{"formula": "L10 TiIr", "xc": "AM05", "density of states within about 0.2 eV of the Fermi level [states/eV per atom]": 0.990, "mean Fermi velocity [10⁵ m/s]": 4.224}
{"formula": "TiMnFePt", "sg": "Pmmm", "xc": "PBEsol", "orbital moment of the most magnetic element [μB]": 0.052, "shear modulus (Hill average) [GPa]": 67.89, "Young's modulus (Hill average) [GPa]": 180.7, "Poisson's ratio (Hill average)": 0.331, "longitudinal speed of sound in a polycrystal [km/s]": 4.927, "transverse speed of sound in a polycrystal [km/s]": 2.477}